HSE06 gives an O vacancy with added NH near the interface of amorphous SiO2 on amorphous InGaZnO4 (3.3 Å into the amorphous InGaZnO4 from interface 1) (remark: one site in one model; the passivant doesn't stay bonded at the defect; includes a wider rearrangement of the stack; an unsure charge correction; this method missed its lab check) a (+4/+2) charge transition level above the a-InGaZnO4 VBM of 1.44 eV.